Computed values

Formula, Symmetry, Method, V/N [A^3/atom]
PbYbF5, C2/c, r²SCAN, 14